Computed values

According to DFT (PBEsol), HfCu in P4/nmm has a modulus of rigidity (G) of 61 GPa and a Young's modulus E of 159 GPa.

At the r²SCAN+rVV10 level, Sc$_{4}$SbAs$_{3}$ in Pm$\bar{3}$m shows a modulus of rigidity (G) of 56 GPa and a Young's modulus E of 138 GPa.